Calculated properties

According to r²SCAN with HSE06 band edges, a hafnium substitutional on zinc in wurtzite zinc oxide (P6$_3$mc) (remark: further charges may be stable) has a (2+/+) double donor level above the valence band of 2.40 eV, a (2+/+) double donor level below the conduction band of 0.13 eV and a (+/0) donor level below the conduction band of 0.03 eV. According to hybrid DFT (HSE06), a pair made of a silicon vacancy and a hydrogen interstitial in sinoite (disilicon dinitride oxide) (remark: the host may rearrange around v_Si–H_i(+1); the host may rearrange around v_Si–H_i(-1)) has a (+/-) transition level above the valence band of 1.98 eV and a (+/-) transition level below the conduction band of 4.62 eV. At the hybrid DFT (HSE06) level, a vacancy of Ga next to interstitial H in zinc-blende GaSb (F-43m) shows a (-/2-) double acceptor level above the valence band of 0.24 eV and a (-/2-) double acceptor level below the conduction band of 0.52 eV. According to r²SCAN+rVV10 with HSE06 band edges, interstitial Cd in MgCdTe2 (P-4m2) (remark: further charges may be stable) has a (2+/+) double donor level above the valence band of 1.57 eV, a (2+/+) double donor level below the conduction band of 0.79 eV, a (+/0) donor level above the valence band of 1.79 eV and a (+/0) donor level below the conduction band of 0.58 eV. At the r²SCAN with HSE06 band edges level, a lanthanum substitutional on zirconium in orthorhombic ordered Hf$_{0.5}$Zr$_{0.5}$O$_2$ (Cmmm) (remark: further charges may be stable) shows a (0/-) acceptor level above the valence band of 0.60 eV and a (0/-) acceptor level below the conduction band of 4.70 eV. At the hybrid DFT (HSE06) level, a barium vacancy in monoclinic Hf$_3$Ba$_2$O$_8$ (C2/m) shows a (4+/3+) transition level above the valence band of 0.37 eV, a (4+/3+) transition level below the conduction band of 5.33 eV, a (+/2-) transition level above the valence band of 1.23 eV and a (+/2-) transition level below the conduction band of 4.47 eV. At the hybrid DFT (HSE06) level, a silicon substitutional on gallium in tetragonal Ga$_2$GeSe (I$\bar{4}$2d) shows a (+/0) donor level above the valence band of 1.20 eV and a (+/0) donor level below the conduction band of 0.00 eV. At the r²SCAN+rVV10 with HSE06 band edges level, an iron substitutional on magnesium in cubic magnesium telluride (F$\bar{4}$3m) shows a (+/0) donor level above the valence band of 0.87 eV, a (+/0) donor level below the conduction band of 2.46 eV, a (0/-) acceptor level above the valence band of 2.57 eV and a (0/-) acceptor level below the conduction band of 0.76 eV.